Calculated properties

formula; symmetry; system; theory; remark; conduction band minimum below the vacuum level [eV]; measured
titania (101̄1) surface; P6₂22; 7.8 Å thick film; DFT (PBEsol); -; 4.50; TiO2 (phase not stated): electron affinity = 4 eV
InBP₂ (112̄0) surface; R3m; 7.4 Å thick film; rev-vdW-DF2; -; 4.55; -
rubidium sulphide; -; (111) thin film, roughly 9 Å in thickness, outermost Rb sites occupied by Na; HSE06@PBE; -; 2.35; -
rutile hafnium dioxide (001) surface; -; 8.0 Å thick film; DFT-LDA; -; 2.56; HfO2 (phase not stated): electron affinity = 2.7 eV
ordered Cd₀.₅Hg₀.₅Te (112̄0) surface; P3m1; 4.7 Å thick film; PW91; -; 3.30; -
antimony(III) bromide; C2/m; 2D sheet, 2L; PBE+D3; -; 4.23; -
K2SiF6; -; (110) film, about 12 Å thick; r2SCAN meta-GGA; -; 1.01; -
2H-aluminium phosphide (112̄0) surface; -; 3.9 Å thick film; HSE06 hybrid DFT; -; 3.50; -
ordered Ga₀.₈Al₀.₂As (112̄0) surface; R3m; 8.1 Å thick film; DFT (PBE); -; 3.96; -
InGa₂PAs₂ (112̄0) surface; P3m1; 10.3 Å thick film; r2SCAN meta-GGA; -; 4.05; -
YDS; -; (110) thin film, slab thickness of about 11 Å; HSE06@PBE; -; 1.78; -
Al₃InGa₂TeSe₅; -; 2D sheet; DFT (PBEsol); doubtful; 3.86; -